First-principles data

| Compound | Case | Theory | Remark | SAM packing density with the lowest energy per adsorbate (3.64 vs 4.55 vs 5.21) [molecules/nm²] |
|---|---|---|---|---|
| bare (111)-oriented copper surface | ordered monolayer of the phosphonic acid C11H25O3P (R-PO(OH)2 → RPO3H* + ½ H2, R = undecyl) | optB88-vdW on rev-vdW-DF2 geometries | this kind of calculation missed its lab check | 5.21 |